Simulation summary

Formula; Case; Method; Shortest I–Ru bond length between adsorbate and surface [Å]
I adatom on Ru(0001) with 1.9 MeCp per nm² preadsorbed; periodic surface cell of 1.59 square nanometres; rev-vdW-DF2; 2.75